Simulation summary

| Compound | Case | Functional | Remark | Result |
|---|---|---|---|---|
| a-Al₂O₃ slab with 7.2 surface OH per nm² | reaction OH* + AcOH → OAc* + H2O (AcOH = acetic acid), 1.11 nm² cell, gas at 10 Pa | transition-state theory on rev-vdW-DF2//r²SCAN+rVV10 | this method missed its lab check on sticking probabilities; includes a surface proton's move; one patch of a glass that a learned potential made; other bonds change too; the slab has a lower form; with estimated vibrations | log10 of the net rate per site in s⁻¹, ignoring competing reactions (150 °C) 4.5; log10 of the net rate per site in s⁻¹, ignoring competing reactions (250 °C) 4.5; log10 of the net rate per site in s⁻¹, ignoring competing reactions (350 °C) 4.3; log10 of the net rate per site in s⁻¹, ignoring competing reactions (450 °C) 4.0 |
| bare Ru(0001) | reaction [C4H7O2]* + HfCl4 → Cl* + [C4H7O2]HfCl3* at a full inhibitor layer of butanoic acid (bound by nPrCOOH → C4H7O2* + ½ H2; 6.3 per nm²), 1.57 nm² cell, gas at 10 Pa | transition-state theory on rev-vdW-DF2//r²SCAN+rVV10 | not checked against measurements; from a constrained structure, not a true saddle; the final products' energy is unknown; with estimated vibrations | log10 of the net rate per site in s⁻¹, ignoring competing reactions (150 °C) -48.3; log10 of the net rate per site in s⁻¹, ignoring competing reactions (250 °C) -39.2; log10 of the net rate per site in s⁻¹, ignoring competing reactions (350 °C) -33.0 |